Simulation summary

Within rMS-RPBEl, ScPd4As2 in P4_2/mnm, No. 136 is found to have a density of states within about 0.4 eV of the Fermi level of 0.562 states/eV per atom.

Within AM05, a neutral F interstitial defect (F_{i}) in RbSbTe2 in R-3m, No. 166 (28 atoms per supercell) is found to have a calculated widest gap near the Fermi level of 0.673 eV and a calculated gap between filled and empty levels of 0.000 eV.

Within PET-OMat-S (machine-learned potential), a substitutional Te impurity at the As site (Te_{As}) in rock-salt InAs in Fm-3m, No. 225 (substituted fraction x = 1/16) is found to have a substitution energy of -0.3 eV.

A (0001) surface slab of MgFe6Ge4 (around 13 Å in thickness, indices relative to the ordered structure's axes, outermost Ge exchanged for Pb) was studied in vdW-DF-C09, where its density of states within about 0.2 eV of the Fermi level equals 0.936 states/eV per atom, its spin polarisation near the Fermi level equals -46.72 % and its largest spin moment on one atom equals 1.946 μB.

NbVB (100) in I4/mmm, No. 139 (film 4.9 angstroms in thickness) was studied in hybrid DFT (HSE06) (remark: doubtful: it includes the strain energy of another functional's geometry), where its surface energy equals 3.6 J/m².

BaAuO2 (11-20) in R-3m, No. 166 (film 8.4 angstroms in thickness) was studied in r2SCAN+D4, where its density of states within about 0.2 eV of the Fermi level equals 1.643 states/eV per atom.

The (110) surface of Ni2B in Fm-3m (8.5 Å film) was studied in hybrid DFT (HSE06), where its work function equals 5.0 eV.

Within DFT (PBEsol), a substitutional In impurity at the Be site (In_{Be}) in wurtzite BeO in P6_3mc, No. 186 (substituted fraction x = 1/18) is found to have a calculated widest gap near the Fermi level of 4.320 eV and a calculated gap between filled and empty levels of 0.000 eV. In the lab, undoped BeO (P63mc) shows a band gap of 10.6 eV.

Within DFT (PBEsol), PdAu2Cu2Zn2 (001) in C2/m, No. 12 (film 12.5 angstroms in thickness) (remark: doubtful) is found to have a density of states within about 0.2 eV of the Fermi level of 0.309 states/eV per atom.

Within rMS-RPBEl, AgCu in R-3m (remark: doubtful: it includes the strain energy of another functional's geometry) is found to have a formation energy of 0.1 eV per atom.

N substituting for C (site 2 of 5) in TiSi3TaC5 in P3m1 (1 in 20) was studied in HLE17, where its density of states within about 0.4 eV of the Fermi level equals 0.199 states/eV per atom.

Within DFT-LDA, a neutral F monovacancy (V_{F}) in K3NaP2O6F2 in P-3m1, No. 164 (42 atoms per supercell) is found to have a net spin moment of the cell of 1 μB and a largest spin moment on one atom of 0.594 μB.

Within DFT (PBEsol), a neutral Fe vacancy in MgTiFe4 in F-43m (24-atom cell, from the pure elements) (remark: doubtful) is found to have a formation energy of 2.4 eV.

Within DFT (r2SCAN), a substitutional P impurity at the S site (P_{S}) (site 2 of 3) in Sc6SeS5 in C2/m, No. 12 (substituted fraction x = 1/20) is found to have a substitution energy of 0.6 eV.

Y2RuNi (110) in P4/mmm, No. 123 (film 11.9 angstroms in thickness) was studied in DFT (r2SCAN), where its work function equals 3.5 eV.

Neutral antisite Ga on the Cu sublattice (Ga_{Cu}) (next to 8 Cu and 4 Ga) in AuCu5Ga2 in I4/mmm, No. 139 (32-atom cell, chemical potentials of the pure elements) was studied in DFT (r2SCAN), where its formation energy equals 0.0 eV.

A neutral N monovacancy (V_{N}) (site 1 of 3) in AlB3N3As in Pm, No. 6 (32-atom cell, chemical potentials of the pure elements) was studied in PET-MAD-S 1.6 (machine-learned potential), where its formation energy equals 3.5 eV.

Within DFT (PBEsol), Pt3Pd2Cu in P-3m1, No. 164 is found to have a formation energy of -0.1 eV per atom.

Within rVV10, MgCuP in P6_3/mmc, No. 194 is found to have a density of states within about 0.4 eV of the Fermi level of 0.124 states/eV per atom.

A substitutional Al impurity at the Ga site (Al_{Ga}) in InGaSSe in C2/m, No. 12 (substituted fraction x = 1/6) was studied in HSE06+D3(BJ), where its calculated widest gap near the Fermi level equals 1.884 eV and its calculated gap between filled and empty levels equals 1.884 eV.

A neutral Fe monovacancy (V_{Fe}) (site 2 of 3) in La2YFe9 in R-3m, No. 166 (36-atom cell, chemical potentials of the pure elements) was studied in DFT (PBEsol), where its formation energy equals 1.6 eV.

Within DFT (r2SCAN), Sr2TiPd3As4 in P-4m2, No. 115 is found to have a lattice constant a of 4.361 Å and a lattice constant c of 10.64 Å.

Li2HgHF6 (100) in C2/m, No. 12 (film 5.6 angstroms in thickness) was studied in hybrid DFT (HSE06), where its work function equals 8.3 eV.

NaHgSe in C2/m was studied in DFT (PBEsol) (remark: doubtful: it relaxed to a cell whose proportions differ from the given one's by over 8%), where its lowest optical phonon at the zone centre (negative if imaginary) equals 41.01 cm⁻¹.

Within r2SCAN+D3(BJ), a sheet of TiVSnS6 in R3 (1 layer) (remark: doubtful) is found to have a work function of 5.9 eV.

Within DFT (r2SCAN), In3B2PAs4 (100) in Imm2, No. 44 (film 7.6 angstroms in thickness) is found to have a surface energy of 0.4 J/m².

Ir3Co4Pt (110) in P4mm, No. 99 (film 3.7 angstroms in thickness) was studied in DFT (r2SCAN) (remark: doubtful), where its density of states within about 0.2 eV of the Fermi level equals 0.902 states/eV per atom.

A substitutional Bi impurity at the Y site (Bi_{Y}) in Y2Pd9Te in P4/mmm, No. 123 (substituted fraction x = 1/4) was studied in hybrid DFT (HSE06) (remark: doubtful: it includes the strain energy of another functional's geometry), where its substitution energy equals 2.6 eV.

Within PET-OMAD-S (machine-learned potential), ScGaAlP3 in C222, No. 21 is found to have a formation energy of -0.6 eV per atom.

Within HSEsol, Ir3Ni (110) in Pmmm, No. 47 (film 8.7 angstroms in thickness) is found to have a calculated band gap of 0.0 eV.

The (10-10) surface of GdOs2 in P63/mmc (4.6 Å film) was studied in DFT (PBEsol), where its work function equals 3.1 eV.

Hf10Ga6C in P-31m was studied in HISS, where its density of states within about 0.4 eV of the Fermi level equals 0.484 states/eV per atom.